{"compound": "BaNiGa3", "space_group": "I4mm, No. 107", "method": "r2SCAN", "Ba 5p orbital occupancy per atom": 5.9, "centre of gravity of the occupied Ba 5p states with respect to the Fermi energy [eV]": -13.07, "Ni 3d orbital occupancy per atom": 8.9, "centre of gravity of the occupied Ni 3d states with respect to the Fermi energy [eV]": -1.53, "Ga 4s orbital occupancy per atom": 1.3, "centre of gravity of the occupied Ga 4s states with respect to the Fermi energy [eV]": -5.85}
{"compound": "YCo4Au3O12", "space_group": "Im-3", "method": "r2SCAN+U", "O 2p orbital occupancy per atom": 5.0, "oxygen 2p band centre (filled states only, valence band top at zero) [eV]": -3.60}
{"compound": "PuAu2Si2", "space_group": "I4/mmm", "method": "r2SCAN", "Si 3p orbital occupancy per atom": 3.0, "centre of gravity of the occupied Si 3p states with respect to the Fermi energy [eV]": -4.06}
{"compound": "Rb2AgSnBr5", "space_group": "Cmc2_1, No. 36", "method": "r2SCAN+rVV10", "Sn 5p orbital occupancy per atom": 1.4, "Br 4p orbital occupancy per atom": 5.6, "bromine 4p band centre (filled states only, valence band top at zero) [eV]": -2.11}
{"compound": "KMnRhCl6", "space_group": "P312, No. 149", "method": "r2SCAN+U+rVV10", "Cl 3p orbital occupancy per atom": 5.5, "chlorine 3p band centre (filled states only, valence band top at zero) [eV]": -2.71}
{"compound": "Ba3YPd2O9", "space_group": "P-3m1", "method": "r2SCAN", "O 2p orbital occupancy per atom": 5.0, "centre of gravity of the occupied O 2p states with respect to the Fermi energy [eV]": -2.09}
{"compound": "Pd4AuTe", "space_group": "Cmmm, No. 65", "method": "r2SCAN", "Pd 4d orbital occupancy per atom": 9.4, "centre of gravity of the occupied Pd 4d states with respect to the Fermi energy [eV]": -2.53, "Au 5d orbital occupancy per atom": 9.7, "centre of gravity of the occupied Au 5d states with respect to the Fermi energy [eV]": -4.15, "Te 5s orbital occupancy per atom": 1.8, "centre of gravity of the occupied Te 5s states with respect to the Fermi energy [eV]": -12.39}
{"compound": "Ca3(AsO4)2", "space_group": "C2/m, No. 12", "method": "r2SCAN", "As 4s orbital occupancy per atom": 0.5, "arsenic 4s band centre (filled states only, valence band top at zero) [eV]": -7.95, "As 4p orbital occupancy per atom": 1.2, "arsenic 4p band centre (filled states only, valence band top at zero) [eV]": -4.42, "O 2p orbital occupancy per atom": 5.1, "oxygen 2p band centre (filled states only, valence band top at zero) [eV]": -2.07}
{"compound": "MnFeCo2P2", "space_group": "Pmc2_1, No. 26", "method": "r2SCAN", "Mn 3d orbital occupancy per atom": 5.7, "centre of gravity of the occupied Mn 3d states with respect to the Fermi energy [eV]": -2.86, "Fe 3d orbital occupancy per atom": 7.1, "centre of gravity of the occupied Fe 3d states with respect to the Fermi energy [eV]": -2.06, "Co 3d orbital occupancy per atom": 7.9, "centre of gravity of the occupied Co 3d states with respect to the Fermi energy [eV]": -2.30}
{"compound": "La7Al", "space_group": "Fm-3m, No. 225", "method": "r2SCAN", "La 5d orbital occupancy per atom": 2.3, "centre of gravity of the occupied La 5d states with respect to the Fermi energy [eV]": -1.01, "La 4f orbital occupancy per atom": 0.1, "centre of gravity of the occupied La 4f states with respect to the Fermi energy [eV]": -0.63, "Al 3p orbital occupancy per atom": 2.0, "centre of gravity of the occupied Al 3p states with respect to the Fermi energy [eV]": -1.41}
{"compound": "SrCeScO4", "space_group": "Cmc2_1, No. 36", "method": "r2SCAN+U", "O 2p orbital occupancy per atom": 5.0, "oxygen 2p band centre (filled states only, valence band top at zero) [eV]": -3.59}
{"compound": "Ac3SbS6", "space_group": "Cmc2_1, No. 36", "method": "r2SCAN+rVV10", "Ac 6d orbital occupancy per atom": 1.7, "Ac 5f orbital occupancy per atom": 0.5, "actinium 5f band centre (filled states only, valence band top at zero) [eV]": -2.56, "Sb 5s orbital occupancy per atom": 1.9, "antimony 5s band centre (filled states only, valence band top at zero) [eV]": -8.04, "Sb 5p orbital occupancy per atom": 2.3}
{"compound": "Nb12AuAl3", "space_group": "Pmmm, No. 47", "method": "r2SCAN", "Nb 4d orbital occupancy per atom": 4.3, "centre of gravity of the occupied Nb 4d states with respect to the Fermi energy [eV]": -1.89, "Au 5d orbital occupancy per atom": 9.3, "centre of gravity of the occupied Au 5d states with respect to the Fermi energy [eV]": -5.86, "Al 3p orbital occupancy per atom": 2.2, "centre of gravity of the occupied Al 3p states with respect to the Fermi energy [eV]": -2.54}
{"compound": "Ba2RhHfO6", "space_group": "Fm-3m", "method": "r2SCAN", "Ba 5p orbital occupancy per atom": 5.9, "centre of gravity of the occupied Ba 5p states with respect to the Fermi energy [eV]": -11.26, "Rh 4d orbital occupancy per atom": 7.0, "centre of gravity of the occupied Rh 4d states with respect to the Fermi energy [eV]": -3.36, "Hf 5d orbital occupancy per atom": 1.9, "centre of gravity of the occupied Hf 5d states with respect to the Fermi energy [eV]": -3.96}
{"compound": "VPd12Ag3", "space_group": "P4/mmm", "method": "r2SCAN", "V 3d orbital occupancy per atom": 3.7, "centre of gravity of the occupied V 3d states with respect to the Fermi energy [eV]": -2.07, "Pd 4d orbital occupancy per atom": 9.3, "centre of gravity of the occupied Pd 4d states with respect to the Fermi energy [eV]": -2.47, "Ag 4d orbital occupancy per atom": 9.8, "centre of gravity of the occupied Ag 4d states with respect to the Fermi energy [eV]": -4.23}
{"compound": "C8H24As6BiN2RbS12", "space_group": "R-3, No. 148", "method": "r2SCAN+rVV10", "Rb 4p orbital occupancy per atom": 6.0, "rubidium 4p band centre (filled states only, valence band top at zero) [eV]": -10.81, "Bi 6s orbital occupancy per atom": 2.0, "bismuth 6s band centre (filled states only, valence band top at zero) [eV]": -9.66, "Bi 6p orbital occupancy per atom": 1.9, "bismuth 6p band centre (filled states only, valence band top at zero) [eV]": -3.24}